Within r2SCAN+rVV10, CsCaHF2 (space group P4/mmm) is found to have a theoretical density of 3.85 g/cm^3, a signed distance to the hull of all other phases (positive above) of 2 meV/atom and an energy of cohesion of 4.13 eV atom⁻¹.
Within DFT (r2SCAN), Y2ZnO2 (space group I4/mmm) is found to have a theoretical density of 5.06 g/cm^3, a signed distance to the hull of all other phases (positive above) of 153 meV/atom, an energy of cohesion of 5.65 eV atom⁻¹ and a N(E_F) of 0.21 per eV per atom.
Within r2SCAN+U, cesium manganese triiodide (CsMnI3) (space group P63/mmc) is found to have a theoretical density of 4.53 g/cm^3 and a signed distance to the hull of all other phases (positive above) of -4 meV/atom.
Within r2SCAN+rVV10, CsSbSe4 (space group C2/c) is found to have a theoretical density of 4.72 g/cm^3 and an energy of cohesion of 2.89 eV atom⁻¹.
Within DFT (r2SCAN), RbZnAs (space group P-6m2) is found to have a theoretical density of 4.41 g/cm^3, a signed distance to the hull of all other phases (positive above) of -85 meV/atom and an energy of cohesion of 2.27 eV atom⁻¹.
LaPuZn2 (space group P4/mmm) was studied in DFT (r2SCAN), where its theoretical density equals 8.69 g/cm^3, its energy of cohesion equals 2.81 eV atom⁻¹ and its N(E_F) equals 0.882 per eV per atom.
Ti5ZnBi3 (space group P63/mcm) was studied in r2SCAN+rVV10, where its theoretical density equals 9.20 g/cm^3, its signed distance to the hull of all other phases (positive above) equals -16 meV/atom, its energy of cohesion equals 4.05 eV atom⁻¹ and its N(E_F) equals 0.48 per eV per atom.
Within vdW-DF-cx, ZrBrCl (space group P-6m2) is found to have a theoretical density of 5.00 g/cm^3 and a signed distance to the hull of all other phases (positive above) of 10 meV/atom.
Within r2SCAN+D4, GST-225 (Ge2Sb2Te5) (space group P3m1) is found to have a theoretical density of 6.24 g/cm^3 and a signed distance to the hull of all other phases (positive above) of 24 meV/atom. Measurements on Ge2Sb2Te5 (phase not stated) find a density of 6.15 g/cm³ (approximate).
Within DFT (PBEsol), Lu2ZrSb2 (space group P4/nmm) is found to have a theoretical density of 9.07 g/cm^3 and a N(E_F) of 0.51 per eV per atom.
Cr2Ti2CN3 (space group I4/mmm) was studied in DFT (r2SCAN), where its theoretical density equals 5.66 g/cm^3, its energy of cohesion equals 5.95 eV atom⁻¹ and its N(E_F) equals 0.227 per eV per atom.
AlWO3F3 (space group R3) was studied in DFT (r2SCAN), where its theoretical density equals 5.21 g/cm^3 and its energy of cohesion equals 5.87 eV atom⁻¹.
YSbF6 (space group Pm) was studied in DFT (r2SCAN), where its theoretical density equals 5.23 g/cm^3, its signed distance to the hull of all other phases (positive above) equals 72 meV/atom and its energy of cohesion equals 4.90 eV atom⁻¹.
Within r2SCAN+rVV10, Zr3N2I4 (space group P3m1) is found to have a theoretical density of 6.17 g/cm^3, a signed distance to the hull of all other phases (positive above) of 54 meV/atom, an energy of cohesion of 5.15 eV atom⁻¹ and a N(E_F) of 0.12 per eV per atom.
LiMgCl3 (space group Imm2) was studied in r2SCAN+rVV10, where its theoretical density equals 2.30 g/cm^3, its signed distance to the hull of all other phases (positive above) equals 24 meV/atom and its energy of cohesion equals 3.64 eV atom⁻¹.
Li7Pt4SnSb3 (space group R3m) was studied in DFT (r2SCAN), where its theoretical density equals 8.85 g/cm^3, its signed distance to the hull of all other phases (positive above) equals 7 meV/atom, its energy of cohesion equals 3.69 eV atom⁻¹ and its N(E_F) equals 0.35 per eV per atom.
Sc3N2H2 (space group R-3m) was studied in DFT (PBE), where its theoretical density equals 3.78 g/cm^3, its signed distance to the hull of all other phases (positive above) equals -4 meV/atom, its energy of cohesion equals 5.30 eV atom⁻¹ and its N(E_F) equals 0.25 per eV per atom.
Within DFT (r2SCAN), tricalcium diantimonide (Ca3Sb2) (space group P-3m1) is found to have a theoretical density of 3.55 g/cm^3, a signed distance to the hull of all other phases (positive above) of 21 meV/atom and an energy of cohesion of 3.47 eV atom⁻¹.
Within r2SCAN+rVV10, K2Sc2Se3S (space group Pm) is found to have a theoretical density of 3.64 g/cm^3, a signed distance to the hull of all other phases (positive above) of 6 meV/atom and an energy of cohesion of 4.61 eV atom⁻¹.
NaBF4 (space group I-4) was studied in r2SCAN+rVV10, where its theoretical density equals 2.68 g/cm^3 and its energy of cohesion equals 4.99 eV atom⁻¹. Measurements on NaBF4 (ferruccite, Cmcm) find a density of 2.4 g/cm³.
LiSrAuSnP (space group P4/nmm) was studied in DFT (r2SCAN), where its theoretical density equals 6.70 g/cm^3, its energy of cohesion equals 3.48 eV atom⁻¹ and its N(E_F) equals 0.192 per eV per atom.
Within DFT (PBEsol), Li3MgCd2P3 (space group Imm2) is found to have a theoretical density of 3.70 g/cm^3.
Within DFT (r2SCAN), BaTiS3 (space group Pnma) is found to have a theoretical density of 4.17 g/cm^3, a signed distance to the hull of all other phases (positive above) of 54 meV/atom and an energy of cohesion of 5.01 eV atom⁻¹.
AuTe2Br (space group Cmcm) was studied in r2SCAN+rVV10, where its theoretical density equals 7.77 g/cm^3, its signed distance to the hull of all other phases (positive above) equals -44 meV/atom, its energy of cohesion equals 2.80 eV atom⁻¹ and its N(E_F) equals 0.08 per eV per atom.
TaWO5I (space group Cm) was studied in r2SCAN+rVV10, where its theoretical density equals 7.34 g/cm^3, its signed distance to the hull of all other phases (positive above) equals 97 meV/atom and its energy of cohesion equals 6.33 eV atom⁻¹.
Within r2SCAN+D4, Li5NCl2 (space group I-4m2) is found to have a theoretical density of 1.81 g/cm^3 and a signed distance to the hull of all other phases (positive above) of 28 meV/atom.
Within DFT (r2SCAN), TlAuO3 (space group Pnma) is found to have a theoretical density of 10.18 g/cm^3, a signed distance to the hull of all other phases (positive above) of 50 meV/atom and an energy of cohesion of 3.26 eV atom⁻¹.
NaNbOF4 (space group Cc) was studied in r2SCAN+rVV10, where its theoretical density equals 3.36 g/cm^3, its signed distance to the hull of all other phases (positive above) equals -4 meV/atom and its energy of cohesion equals 5.31 eV atom⁻¹.
Ag2ZnI4 (space group Pmn21) was studied in DFT (r2SCAN), where its theoretical density equals 5.11 g/cm^3, its signed distance to the hull of all other phases (positive above) equals 0 meV/atom and its energy of cohesion equals 2.23 eV atom⁻¹.
LaRu2GaGe (space group I4mm) was studied in DFT (PBEsol), where its theoretical density equals 8.75 g/cm^3 and its N(E_F) equals 0.42 per eV per atom.
Within DFT (r2SCAN), Sr6N2Te3 (space group I4/mmm) is found to have a theoretical density of 4.56 g/cm^3 and an energy of cohesion of 3.90 eV atom⁻¹.
Ca2Cu3O5 (space group Cmmm) was studied in rev-vdW-DF2, where its theoretical density equals 4.92 g/cm^3 and its N(E_F) equals 0.332 per eV per atom.